Calculated properties

PBE predicts that Hf$_2$Ag$_2$O$_5$ [P4/mmm] has a theoretical density of 8.175 g/cm^3, a mean nearest-neighbour (NN) spacing of 2.180 angstrom, a cell parameter a of 3.997 angstrom, a unit-cell parameter c of 8.300 angstrom and a first-shell ⟨d⟩ at the Ag site of 3.043 angstrom.
PBEsol gives GaBiO$_3$ [C2/m] a theoretical density of 7.561 g/cm^3, a mean nearest-neighbour (NN) spacing of 1.938 angstrom, a cell parameter a of 13.77 angstrom, a unit cell dimension b of 3.343 angstrom, a unit-cell parameter c of 6.283 angstrom and a conventional-cell β of 97.05 °.
PBEsol gives AlSc$_2$N$_3$ [P$\bar{3}$m1] a theoretical density of 4.309 g/cm^3, a mean nearest-neighbour (NN) spacing of 2.153 angstrom, a cell parameter a of 3.076 angstrom, a unit-cell parameter c of 7.475 angstrom and a mean distance d$_{avg}$ of the 6 nearest atoms from the Al site of 2.103 angstrom.
PBEsol gives Al3P2N [Cmc21] a theoretical density of 2.660 g/cm^3, a mean nearest-neighbour (NN) spacing of 2.067 angstrom, a cell parameter a of 10.88 angstrom, a unit cell dimension b of 6.203 angstrom, a unit-cell parameter c of 5.805 angstrom and a first-shell ⟨d⟩ at the Al site of 1.926 angstrom.
rev-vdW-DF2 gives N$_2$OCl [R$\bar{3}$m] a theoretical density of 2.504 g/cm^3, a mean nearest-neighbour (NN) spacing of 1.948 angstrom, a cell parameter a of 2.928 angstrom, a unit-cell parameter c of 42.58 angstrom and a mean distance d$_{avg}$ of the 6 nearest atoms from the Cl site of 2.928 angstrom.
PBE gives BaCu$_2$GeO$_4$ [P$\bar{3}$m1] a theoretical density of 4.763 g/cm^3, a mean nearest-neighbour (NN) spacing of 1.939 angstrom, a cell parameter a of 3.691 angstrom and a unit-cell parameter c of 11.85 angstrom.
PBE+D3(BJ) predicts that NbBiS$_2$Se$_2$ [P3m1] has a theoretical density of 6.536 g/cm^3, a mean nearest-neighbour (NN) spacing of 2.662 angstrom, a cell parameter a of 3.497 angstrom, a unit-cell parameter c of 12.57 angstrom and a mean distance d$_{avg}$ of the 6 nearest atoms from the Bi site of 2.837 angstrom.
PBEsol gives thallium phosphide (TlP) [Pm$\bar{3}$m] a theoretical density of 9.209 g/cm^3, a mean nearest-neighbour (NN) spacing of 3.021 angstrom, a cell parameter a of 3.488 angstrom and a mean distance d$_{avg}$ of the 8 nearest atoms from the P site of 3.021 angstrom.
r²SCAN+D3(BJ) gives SnPBr [P3m1] a theoretical density of 4.728 g/cm^3, a mean nearest-neighbour (NN) spacing of 2.681 angstrom, a cell parameter a of 3.876 angstrom, a unit-cell parameter c of 6.199 angstrom and a mean distance d$_{avg}$ of the 3 nearest atoms from the P site of 2.518 angstrom.
PBEsol gives C11b NbSi2 [I4/mmm] a theoretical density of 5.700 g/cm^3, a mean nearest-neighbour (NN) spacing of 2.669 angstrom, a cell parameter a of 3.255 angstrom, a unit-cell parameter c of 8.199 angstrom and a mean distance d$_{avg}$ of the 10 nearest atoms from the Nb site of 2.691 angstrom. In experiments on NbSi2 (P6222), the density is 5.69 g/cm³.
PBEsol predicts that CoRuB$_2$ [P2$_1$/m] has a theoretical density of 8.754 g/cm^3, a mean nearest-neighbour (NN) spacing of 2.016 angstrom, a cell parameter a of 4.014 angstrom, a unit cell dimension b of 3.145 angstrom, a unit-cell parameter c of 5.465 angstrom and a conventional-cell β of 92.78 °.
PBE gives Al$_5$Sb$_3$Bi$_2$ [R3m] a theoretical density of 4.856 g/cm^3, a mean nearest-neighbour (NN) spacing of 2.719 angstrom, a cell parameter a of 4.461 angstrom, a unit-cell parameter c of 54.66 angstrom and a mean distance d$_{avg}$ of the 4 nearest atoms from the Al site of 2.732 angstrom.